formula & symmetry & case & functional & remark & result \\
\hline
O vacancy with added 2 H near the interface of amorphous HfO$_{2}$ on amorphous SiO$_{2}$ (model 2) & - & 1.0 Å into the amorphous HfO2 from interface 1 & r2SCAN meta-GGA & one site in one model; a lower structure may be missing; not checked against measurements & binding energy, positive = bound, referenced to 2 separate H interstitial atoms 5.0 Å into the amorphous HfO$_{2}$, at E$_{F}$ = E$_{mid}$(a-HfO$_{2}$) 0.11 eV \\
quartz (SiO$_{2}$) & P3$_{2}$21, trigonal & defect pair of a nitrogen substitutional on oxygen and a zirconium substitutional on silicon ($\mathrm{N_{O}}$–$\mathrm{Zr_{Si}}$), charge +2, spin 1/2, about C1 symmetry, nucleus: Si with 3 O at 1.58 to 1.69 Å and 1 N at 1.79 Å, 1.79 Å from the atom with the most spin & DD-PBE0 on HSE06 geometries & - & Voronoi spin population of the atom 0.009 electrons \\